Simulation summary

According to rev-vdW-DF2//r2SCAN+rVV10, the reaction SiCl2* → SiCl* + Cl* (decomposition of an adsorbed fragment; the group's Cl moves to a surface Ge atom that is bonded to its site) bridging neighbouring atoms of two dimers in one row (Ge and Ge) on Si(001) 2×1 surface with the first layer replaced by Ge, without co-adsorbates (periodic surface cell, 2.36 nm²) (remark: not checked against measurements; the reference surface relaxed to a lower form) has a ΔE_rxn of 0.04 eV.
At the RPBE on r2SCAN geometries level, vacancy-mediated nickel diffusion in B2Zr (P6/mmm, no. 191) (on the Zr sublattice, in a pair with one Zr vacancy) (remark: the same calculation in r2SCAN missed its lab check; may not be converged with the cell's size; an upper bound; a lower path may be missing) shows an activation energy of diffusion at a fixed vacancy concentration of 4.08 eV.
At the transition-state theory on optB88-vdW//r2SCAN+rVV10 level, dichlorobis(cyclopentadienyl)hafnium adsorbed on a full inhibitor layer of bis(dimethylamino)dimethylsilane (bound by SiMe2(NMe2)2 + H* → SiC4H12N* + C2H7N; 2.1 per nm²) on amorphous SiO2 surface bearing 4.1 OH groups per nm² (simulation cell cross-section 1.45 nm²) (remark: not checked against measurements; one patch of a glass that a learned potential made; the slab has a lower form; with estimated vibrations) shows an Arrhenius activation energy of molecular desorption at 250 °C of 1.05 eV, a log10 of the first-order rate constant for molecular desorption in s⁻¹ at 150 °C of 5.1, a log10 of the first-order rate constant for molecular desorption in s⁻¹ at 250 °C of 7.5 and a log10 of the first-order rate constant for molecular desorption in s⁻¹ at 350 °C of 9.1.
At the transition-state theory on rev-vdW-DF2//r2SCAN+rVV10 level, the reaction HfCp(NMe2)3 → C11H22HfN3* + H* (by C-H scission; HfCp(NMe2)3 = (cyclopentadienyl)tris(dimethylamido)hafnium) at a full inhibitor layer of acetylacetone (enol) (bound by Hacac → C5H7O2* + ½ H2; 2.7 per nm²) on clean W(110) surface (supercell area 1.48 nm², p_gas = 10 Pa) (remark: not checked against measurements; with estimated vibrations) shows an Arrhenius E_a of the reaction from the adsorbed state at 250 °C of 2.20 eV, a log10 of the first-order rate constant for reaction of the adsorbed species, in s⁻¹, at 250 °C of -13.0 and a log10 of the reaction probability per surface collision at 250 °C of -26.6.
At the r2SCAN+rVV10//rev-vdW-DF2 level, SiH(CH3)2* → SiHCH3* + CH3* on Ru(0001) (remark: the same calculation in rev-vdW-DF2 missed its lab check) shows an E_TS − E_IS, with the adsorbed reactant as initial state of 0.40 eV.
According to DFT-LDA, monoclinic (P21/c) HfO2 with Gd on 6.25% of the cation sites and Ta on 6.25% of the cation sites (stress-free, one quasi-random Hf28Gd2Ta2O64 cell) (remark: not checked against measurements) has a smallest of the three pseudocubic lattice parameters of 5.063 Å, a median of the three pseudocubic lattice parameters of 5.159 Å and a length of the longest pseudocubic cell edge of 5.223 Å.
According to HSE06+rVV10 on r2SCAN+rVV10 geometries, one W atom on free-standing graphene with a six-atom hole (one ring) (remark: the same calculation in r2SCAN+rVV10 missed its lab check) has a maximum binding energy over all sites, relative to the free atom (positive = bound) of 8.92 eV and an energy at the most stable site relative to an adatom on the pristine sheet of -8.37 eV.
At the scalar-relativistic r2SCAN level, a free pair of neutral antimony and mercury atoms (lowest-energy electronic state found) shows an excitation energy from the lowest to the next electron configuration found at 0.4 Å of 0.58 eV, an excitation energy from the lowest to the next electron configuration found at 0.5 Å of 0.27 eV, an excitation energy from the lowest to the next electron configuration found at 0.6 Å of 0.44 eV, an excitation energy from the lowest to the next electron configuration found at 0.8 Å of 0.08 eV, an excitation energy from the lowest to the next electron configuration found at 0.9 Å of 0.46 eV and an excitation energy from the lowest to the next electron configuration found at 1.2 Å of 0.44 eV.
According to DFT (r2SCAN), a-SiOₓ, x = 1.75, with a single Zn interstitial (in charge state 0, mean value across supercells) (remark: not checked against measurements; the glass is a bond-switching model) has an E_m (10 Å, from lowest-energy site) of 1.14 eV.
According to r2SCAN + SOC + Boltzmann transport with a constant mean free path, HfMoSi (Pnma, no. 62) (after r2SCAN structural relaxation, unit cell with b < a < c) (remark: the same calculation in r2SCAN missed its lab check; a component's sign depends on the scattering that is assumed) has an ordinary Hall effect (OHE) coefficient in a weak a-axis magnetic field at 295 K (negative for electrons) of 1.32 ×10⁻¹⁰ m³/C, an ordinary low-field Hall coefficient R_H for B ∥ b at 295 K (negative for electrons) of -6.19 ×10⁻¹⁰ m³/C, an ordinary Hall coefficient R_0 in the low-field limit (T = 295 K, H ∥ c, negative for electrons) of 2.00 ×10⁻¹⁰ m³/C and a low-field ordinary Hall constant at 295 K, averaged over field directions (positive if hole-like) of -0.961 ×10⁻¹⁰ m³/C.
According to rev-vdW-DF2, Mo in place of one Si atom 0.6 Å below the Co/Si-terminated CoSi(100) surface (remark: this method missed its lab check on pure metals) has a segregation energy relative to the equivalent site 4.4 Å below the surface (negative if this site is favored) of -0.44 eV.
According to harmonic transition-state theory on optB88-vdW//rev-vdW-DF2, the reaction C2H2* → 2 CH* on Rh(111) precovered with 4.0 I per nm² (1.01 nm² cell) (remark: the same calculation in rev-vdW-DF2 missed its lab check on clean surfaces' barriers; any barrier to entering the layer is left out; only an estimate, as no saddle converged) has a common logarithm of the reaction probability per surface collision from the gas phase at 300 °C, layer blocking not included of 0.0.
According to PBE0-D3(BJ)//ωB97X-D3(BJ), the gas-phase dissociation InMe(PH3) → InMe + PH3 (remark: not checked against measurements) has a bond dissociation energy at 0 K of 0.17 eV.
According to RPBE-D3//r2SCAN+rVV10, the HCl adsorption complex on OH-covered amorphous Ta2O5, with 4.7 OH groups/nm² (molecular adsorption, coverage 0.79 nm⁻²) (remark: not checked against measurements; one small patch, and a learned potential made the glass; the surface is metastable, as it has a lower form; at best metastable, as a reacted form is lower in r2SCAN+rVV10) has a binding energy to the surface (negative if bound) of -0.51 eV.
At the DFT (r2SCAN) level, a Ga atom (bonded to 4 O; 2.65 Å from the defect) at interstitial H (charge -1; as a hydroxyl; nearest metals Zn at 2.5 Å, Ga at 2.7 Å, Zn at 2.7 Å, In at 2.8 Å and Zn at 2.8 Å) in InGaZnO4 (amorphous) (remark: such values missed their lab check; a learned potential made the glass; metals trap two of the electrons, and in HSE06 such forms are almost never as stable as charge +1; includes a lasting rearrangement of the glass) shows a C_Q(⁷¹Ga) of -14.4 MHz and an EFG tensor asymmetry of 0.42.
According to r2SCAN with HSE06 band edges, As on Al's site in ScAl7N8 (Cm) (an ordered alloy, on the 2a site with 4 N neighbours at a mean 1.91 Å, in the growth that favours it most, with chemical potentials relative to the elements of 0 eV for As and -2.23 eV for Al) (remark: the host itself is unstable; the chemical potentials are unsure; an unsure finite-size correction; not checked against measurements) has an E_form at the VBM (q = -3) of 17.46 eV and an E_form at the VBM (q = -4) of 22.72 eV.
According to transition-state theory on ωB97M-V//r2SCAN+rVV10, the reaction N-BCl2* + NH3 → N-BCl(NH2)* + HCl (co-reactant's ligand exchange; following N-H* + BCl3 → N-BCl2* + HCl; the grafted B is bonded to one NH of the surface) on β-Si3N4(0001) surface with 6.0 NH2/nm² and 6.0 NH/nm² (periodic surface cell, 1.50 nm²) (remark: r2SCAN+rVV10 missed its lab check on barriers; the products lie above the transition state) has a log10 of the gas-surface reaction rate in s⁻¹ per free site at a reactant gas pressure of 1 Torr and 300 °C of 4.6, a log10 of the gas-surface reaction rate in s⁻¹ per free site at a reactant gas pressure of 1 Torr and 400 °C of 4.1, a lg(k/s⁻¹), adsorbed state → TS, at 100 °C of 8.0, a lg(k/s⁻¹), adsorbed state → TS, at 200 °C of 9.1, a lg(k/s⁻¹), adsorbed state → TS, at 300 °C of 9.8 and a lg(k/s⁻¹), adsorbed state → TS, at 400 °C of 10.3.
According to PBE0-D3(BJ) on r2SCAN+rVV10 geometries, the reaction Si-C + H2 → Si-H + H-C of one molecule with one Si-C bond in amorphous SiOCN with 11% H (modelled as Si40O40N18C10H14) (at one 1.83 Å bond picked as typical, with the attacked Si bonded to 1 O, 1 N and 2 C, and the leaving C to 4 Si at angles of 105°, 107° and 117° to the bond) (remark: barely checked against measurements; the glass is a bond-switching model; other bonds change too; probably about 0.2 eV too low, to judge by coupled cluster on molecules) has a reaction barrier measured from the free molecule and the empty glass of 3.10 eV and an E_TS − E(lowest state of the molecule beside the bond) of 3.26 eV.
According to harmonic transition-state theory on optB88-vdW//rev-vdW-DF2, the reaction of adsorbed Al(CH3)3Br with adsorbed MoO2Br to form adsorbed Al(CH3)2Br and MoO2(CH3)Br on Mo(321) (remark: the same calculation in rev-vdW-DF2 missed its lab check on barriers; the program warned about an electronic state; close to its periodic image, so may depend on the cell's size; the path may rise further; only an estimate, as no saddle converged; further bonds break past the saddle) has a log10 of the forward rate constant in s⁻¹ at 200 °C, per site at unit coverages of 9.0, a log10 of the forward rate constant in s⁻¹ at 300 °C, per site at unit coverages of 9.5, a log10 of the forward rate constant in s⁻¹ at 400 °C, per site at unit coverages of 10.0 and a log10 of the reverse rate coefficient in s⁻¹ per surface site at 300 °C, for unit coverages of the reacting species of 5.3.
According to scalar-relativistic ωB97M-V, a free pair of neutral chromium and palladium atoms (state: lowest found, energy reference: free atoms) (remark: not checked against measurements) has an E_int at R = 0.25 Å of 11226.0 eV, an E_int at R = 0.3 Å of 7267.5 eV, an E_int at R = 0.35 Å of 4878.0 eV, an E_int at R = 0.4 Å of 3403.7 eV, an E_int at R = 0.45 Å of 2441.5 eV and an E_int at R = 0.5 Å of 1798.7 eV.
According to DFT (r2SCAN), Cu (Fm-3m, no. 225) (isotropic in-plane tensile strain, (111) orientation, out-of-plane lattice spacing optimized) has a strain energy E_s at biaxial strain ε = 0.8% of 1.4 meV/atom, a strain energy E_s at biaxial strain ε = 2% of 8.2 meV/atom, a strain energy E_s at biaxial strain ε = 4% of 29.7 meV/atom, a strain energy E_s at biaxial strain ε = 6% of 60.7 meV/atom, a strain energy E_s at biaxial strain ε = 8% of 98.4 meV/atom and a strain energy E_s at biaxial strain ε = 10% of 140.6 meV/atom.
According to r2SCAN+rVV10//rev-vdW-DF2, CH3N(CH3)CH2CNCH3(a) → CH3NCCH2(a) + N(CH3)2(a) at the Si-terminated CoSi2(111) surface (remark: not checked against measurements) has a reaction energy for separately adsorbed reactants and products of -0.61 eV.
According to LAK ΔSCF on r2SCAN geometries, an In atom (neighbours O at 2.12, 2.15, 2.20, 2.21 and 2.30 Å; nearest metal In at 3.16 Å; 3.34 Å from the defect) at an O vacancy (charge +2; the missing O was bonded to 3 In; nearest metals In at 2.0 Å, In at 2.3 Å, In at 2.7 Å, In at 3.2 Å and In at 3.3 Å) in amorphous In-Zn oxide (In:Zn = 5:1) (remark: not checked against measurements; a learned potential made the glass; without the cell's charged background, about 0.2 eV higher per unit of positive charge) has an In 3d core-level binding energy shift relative to the In average in the defect-free film of 0.54 eV.
According to ωB97M-V/SMD//B3LYP-D4, the rupture of the Si–N linkage of SiF3-NHSiH3, a molecular model of silicon nitride, by HF together with acetic acid in aqueous medium (explicit solvation by 3 extra waters, 1 molar etchant in preassociated form, associative channel) (remark: this method missed its lab check; the change with temperature is unreliable; ωB97M-V's Si-N barriers are far below those from measured etch rates) has a Gibbs energy of activation at 80 °C taken as the largest increase from the reactants or any preceding minimum of 42.2 kJ/mol and a base-10 logarithm of the per-bond Eyring rate in s⁻¹ at 80 °C and a pre-associated etchant concentration of 1 mol L⁻¹ of 6.6.